Simulation summary

[DFT (r2SCAN)] NbHfO4 [No. 88] (remark: doubtful): density of states within about 0.4 eV of the Fermi level = 0.604 states/eV per atom
[DFT (PBEsol)] Ti3HfSi4 [No. 6]: density of states within about 0.4 eV of the Fermi level = 0.381 states/eV per atom
[DFT (PBE)] La8Te [No. 189]: density of states within about 0.4 eV of the Fermi level = 1.288 states/eV per atom
[DFT (PBE)] Pt3Te5Se [No. 146], neutral Pt antisite on the Te site (PtTe) (site 1 of 3), 36 atoms per supercell (remark: doubtful): density of states within about 0.4 eV of the Fermi level = 0.363 states/eV per atom
[DFT (PBEsol)] Nb2PbBaO6 [No. 123], neutral O vacancy (VO) (2-fold site), 40 atoms per supercell: density of states within about 0.4 eV of the Fermi level = 0.263 states/eV per atom
[DFT (PBEsol)] Ni8CO [No. 123], neutral O vacancy (VO), 40 atoms per supercell: density of states within about 0.4 eV of the Fermi level = 1.309 states/eV per atom, spin polarisation near the Fermi level = -45.19 %, net spin moment of the cell = 10.88 μB, largest spin moment on one atom = 0.679 μB
[GFN1-xTB (tight binding)] Si2CGe [No. 115]: density of states within about 0.4 eV of the Fermi level = 0.057 states/eV per atom
[DFT (PBEsol)] TiHf2CN2 [No. 107]: density of states within about 0.4 eV of the Fermi level = 0.309 states/eV per atom
[DFT (PBE)] GaZn2Li2Sb [No. 6], neutral Sb antisite on the Zn site (SbZn) (site 5 of 6), 36 atoms per supercell: density of states within about 0.4 eV of the Fermi level = 0.189 states/eV per atom
[DFT (PBE)] HfTaNb4N6 [Amm2], neutral Nb vacancy (site 2 of 4), 24-atom cell: density of states within about 0.4 eV of the Fermi level = 0.278 states/eV per atom
[DFT (r2SCAN)] Sn2CoMnLa2 [No. 115]: density of states within about 0.4 eV of the Fermi level = 0.697 states/eV per atom, spin polarisation near the Fermi level = -41.00 %, largest spin moment on one atom = 3.899 μB
[PBE+D3(BJ)] WVS2Te2 [P-6m2], In substituting for V, 1 in 4: density of states within about 0.4 eV of the Fermi level = 0.279 states/eV per atom, net spin moment of the cell = 0.001 μB, largest spin moment on one atom = 0.006 μB